Simulation summary

Task: estimate the r2SCAN+rVV10 result for Ho2CuSb4 (P42/nmc).
Answer: crystal density 8.48 g/cm3, energy above the convex hull of competing phases 2 meV/atom and DOS(EF) 0.32 per eV per atom

Task: estimate the r²SCAN result for RbBeBr3 (No. 160).
Answer: crystal density 3.28 g/cm3, energy above the convex hull of competing phases 43 meV/atom and cohesive energy 3.21 eV per atom

Task: estimate the r2SCAN+rVV10 result for In2TiS2 (No. 164).
Answer: cell volume per atom 21.8 Å^3/atom

Task: estimate the r2SCAN+rVV10 result for NiAs-type scandium monotelluride.
Answer: minimum plasma energy ħω_p over all directions 2.76 eV, free-carrier plasma frequency along the direction where it is highest 3.96 eV, root mean square Fermi velocity 3.83 10⁵ m/s, resistivity–mean free path product 19.1 10⁻¹⁶ Ω m², ρλ along the best axis 12.4 10⁻¹⁶ Ω m² and ρ × λ (worst-case axis) 26.2 10⁻¹⁶ Ω m²

Q: What does r2SCAN, of the electrons alone give for PbCl2-type calcium chloride?
A: The birefringence is 0.005 and the index of refraction is 1.799.
In the lab, CaCl2 (hydrophilite, Pnnm) shows a refractive index of 1.605 (at 589 nm).

Q: What does r²SCAN give for chalcopyrite copper aluminum disulfide?
A: The minimum directional electron effective mass is 0.335 mₑ, the largest principal value of the conduction-band effective mass tensor is 0.616 mₑ, the electron density-of-states effective mass is 0.539 mₑ, the energy of the next band above the CBM at the same k-point, relative to the CBM is 0.02 eV, the effective hole mass mh* along the direction of smallest mass is 1.136 mₑ and the hole effective mass in the heaviest direction is 1.846 mₑ.
Experimentally, CuAlS2 (I-42d) has an electron mass of 0.12 m_e (single crystal, exciton reflectivity analysis) and a hole mass of 1.1 m_e (single crystal, heavy holes, topmost valence band V1, from exciton translation mass 1.0-1.3, exciton reflectivity analysis).

Q: What does r2SCAN, averaged at 300 K give for boron thiophosphate (No. 23)?
A: The ⟨mh*⟩ is 1.61 mₑ.

Q: What does r²SCAN give for Li2PdP (No. 160)?
A: The magnetic moment is 0.00 μB/atom.

Q: What does r2SCAN+rVV10 give for tetragonal zirconium oxysulfide?
A: The energy above the convex hull of competing phases is 8 meV/atom.

Task: estimate the Boltzmann equation in PET-MAD, on a structure that the potential relaxed and DFT didn't result for La2HgS2Br4 (No. 2) (temperature: 300).
Answer: relative coherence contribution to the lattice thermal conductivity at 300 K (BTE, machine-learned potential) 17 %, relative contribution of four-phonon processes to the scattering of heat-carrying modes at 300 K, from the Boltzmann transport equation with a machine-learned potential 9 % and κ-weighted median phonon MFP (MLIP, BTE, 300 K) 8.8 nm

Q: What does PBEsol give for Rh2IrO6 (C2/m)?
A: The ω_log is 45.5 meV and the λ⟨ω²⟩ is 524 meV².

Q: What does r²SCAN give for Th2Pb (No. 139)?
A: The r2SCAN logarithmically averaged phonon energy ħω_log is 7.8 meV and the λ⟨ω²⟩ is 33 meV².